Simulation summary

Compound & Space group & Case & measured & Theory & Remark & Result \\
\hline
Al$_{2}$InN$_{3}$ & Immm & - & - & GGA-PBEsol & - & theoretical density 5.932 g/cm³; average nearest-neighbor distance ⟨d$_{NN}$⟩ 2.047 Å; lattice parameter along the a axis 2.997 Å; cell parameter along the b axis 4.329 Å; c 9.100 Å; mean Al-site bond distance (CN = 6) 2.105 Å \\
MgSnO2 & P4mm & - & - & rev-vdW-DF2 & - & theoretical density 4.437 g/cm³; average nearest-neighbor distance ⟨d$_{NN}$⟩ 2.062 Å; lattice parameter along the a axis 3.886 Å; c 17.35 Å; mean Mg-site bond distance (CN = 4) 2.000 Å \\
bcc molybdenum & - & +1.6% biaxial strain in the (001) plane & unstrained Mo (bcc, Im-3m): density 10.2 g/cm³ (298 K) & GGA-PBE & - & theoretical density 9.899 g/cm³; average nearest-neighbor distance ⟨d$_{NN}$⟩ 2.755 Å; minimum first-shell distance around Mo 2.755 Å; longest Mo–neighbour distance in the first coordination sphere 2.755 Å; (001) out-of-plane strain -0.994 % \\
silica & Ima2 & at 8 GPa & SiO2 (hexagonal) at ambient pressure: density 2650 kg/m³ (298 K) & GGA-PBEsol & - & theoretical density 2.682 g/cm³; average nearest-neighbor distance ⟨d$_{NN}$⟩ 1.612 Å; minimum first-shell distance around O 1.606 Å; longest O–neighbour distance in the first coordination sphere 1.625 Å; (V − V$_{0}$)/V$_{0}$ -31.89 % \\
AgLiPtSn & F$\bar{4}$3m & - & - & GGA-PBEsol & - & theoretical density 10.89 g/cm³; average nearest-neighbor distance ⟨d$_{NN}$⟩ 2.768 Å; lattice parameter along the a axis 6.393 Å; mean Ag-site bond distance (CN = 8) 2.768 Å \\
Bi$_{2}$Sc$_{3}$W$_{3}$ & Amm2 & at 2 GPa & - & GGA-PBE & - & theoretical density 11.03 g/cm³; average nearest-neighbor distance ⟨d$_{NN}$⟩ 2.740 Å; mean first-shell distance ⟨R⟩ for the W site 2.965 Å \\
GePb & F$\bar{4}$3m & +0.75% biaxial strain in the (110) plane & - & GGA-PBE & - & theoretical density 6.923 g/cm³; average nearest-neighbor distance ⟨d$_{NN}$⟩ 2.790 Å; minimum first-shell distance around Pb 2.790 Å; longest Pb–neighbour distance in the first coordination sphere 2.797 Å; (110) out-of-plane strain -0.465 % \\
CuHf & P$\bar{6}$m2 & - & - & GGA-PBE & - & theoretical density 11.34 g/cm³; average nearest-neighbor distance ⟨d$_{NN}$⟩ 2.809 Å; lattice parameter along the a axis 3.063 Å; c 4.365 Å; mean Hf-site bond distance (CN = 12) 2.936 Å \\
GaSbSe$_{2}$Te & R3m & - & - & PBE+D3(BJ) & - & theoretical density 6.243 g/cm³; average nearest-neighbor distance ⟨d$_{NN}$⟩ 2.736 Å; lattice parameter along the a axis 3.972 Å; c 27.87 Å; mean Ga-site bond distance (CN = 6) 2.768 Å \\
Si$_{3}$Ta$_{4}$ & R3m & - & - & GGA-PBE & - & theoretical density 10.97 g/cm³; average nearest-neighbor distance ⟨d$_{NN}$⟩ 2.549 Å; lattice parameter along the a axis 3.537 Å; c 33.86 Å; mean Si-site bond distance (CN = 6) 2.558 Å \\
Co$_{3}$Mn & Pm$\bar{3}$m & - & - & DFT-LDA & doubtful & theoretical density 9.971 g/cm³; average nearest-neighbor distance ⟨d$_{NN}$⟩ 2.390 Å; lattice parameter along the a axis 3.379 Å; mean Co-site bond distance (CN = 12) 2.390 Å \\
Pb2Cd & I4/mmm & - & - & GGA-PBEsol & - & theoretical density 10.68 g/cm³; average nearest-neighbor distance ⟨d$_{NN}$⟩ 3.226 Å; lattice parameter along the a axis 3.518 Å; c 13.23 Å; mean Cd-site bond distance (CN = 10) 3.284 Å \\
C$_{5}$GePb$_{6}$ & P3m1 & - & - & rev-vdW-DF2 & - & theoretical density 9.134 g/cm³; average nearest-neighbor distance ⟨d$_{NN}$⟩ 2.354 Å; lattice parameter along the a axis 3.812 Å; c 19.88 Å; mean first-shell distance ⟨R⟩ for the Pb site 2.325 Å \\
MgHg3ZnTe5 & Cm & - & - & GGA-PBEsol & - & theoretical density 6.693 g/cm³; average nearest-neighbor distance ⟨d$_{NN}$⟩ 2.736 Å; lattice parameter along the a axis 14.99 Å; cell parameter along the b axis 4.542 Å; c 11.11 Å; lattice parameter β (conventional cell) 119.3 deg \\
PtPdGeSi & Cc & - & - & GGA-PBEsol & - & theoretical density 10.87 g/cm³; average nearest-neighbor distance ⟨d$_{NN}$⟩ 2.459 Å; lattice parameter along the a axis 7.107 Å; cell parameter along the b axis 11.42 Å; c 7.021 Å; lattice parameter β (conventional cell) 120.4 deg \\
germanium diselenide & P3$_{2}$21 & - & GeSe2 (amorphous): density 4.22 g/cm³ & DFT-LDA & - & theoretical density 5.115 g/cm³; average nearest-neighbor distance ⟨d$_{NN}$⟩ 2.376 Å; lattice parameter along the a axis 5.975 Å; c 7.264 Å; mean Se-site bond distance (CN = 2) 2.379 Å \\